Task: estimate the r2SCAN meta-GGA result for Sc3Te2Se (space group C2/m).
Answer: E_f -1.46 eV atom⁻¹

Task: estimate the r2SCAN meta-GGA result for Cu4GeO4 (space group P42/n).
Answer: E_f -0.86 eV atom⁻¹

Q: What does r²SCAN+rVV10 give for LiHfS2 (space group R3m)?
A: The E_f is -1.67 eV atom⁻¹.

Task: estimate the r²SCAN+rVV10 result for NP-SnPdLa.
Answer: E_f -0.98 eV atom⁻¹

Q: What does r2SCAN meta-GGA give for NiAuGa4 (space group P4/mmm)?
A: The E_f is -0.29 eV atom⁻¹.

Q: What does r2SCAN meta-GGA give for Al2YErO6 (space group Pmc21)?
A: The E_f is -3.66 eV atom⁻¹.

Q: What does r2SCAN meta-GGA give for Au3Pd2Sr3 (space group P-62m)?
A: The E_f is -0.71 eV atom⁻¹.

Task: estimate the r²SCAN+rVV10 result for Pt2Te (space group Fm-3m).
Answer: E_f 0.17 eV atom⁻¹

Q: What does r2SCAN meta-GGA give for Ni4NaH8 (space group C2/m)?
A: The E_f is -0.09 eV atom⁻¹.

Q: What does r²SCAN+rVV10 give for Bi16Te3 (space group R-3m)?
A: The E_f is -0.07 eV atom⁻¹.

Task: estimate the r2SCAN meta-GGA result for Ga3AlP4 (space group I-42m).
Answer: E_f -0.59 eV atom⁻¹

Q: What does r²SCAN+rVV10 give for Hg2AcCa (space group Fm-3m)?
A: The E_f is -0.63 eV atom⁻¹.